Simulation summary

Bi2OSe2 [P4/nmm], temperature: 600, carriers: electrons, doping: 19
functional: phonons at Γ and the response to a field (r2SCAN+rVV10)
effective polar-mode energy Epo: 21 meV